First-principles data

O vacancy near the interface of orthorhombic HfO₂(100) on amorphous SiO₂, 3.0 Å into the orthorhombic HfO2 from interface 2, at a site bonded to 4 Hf
functional: DFT-HSE06
remark: one site in one model; this method missed its lab check
Fermi-contact term A_iso for Hf-177, atom of highest spin density, q = -1: -27.6 MHz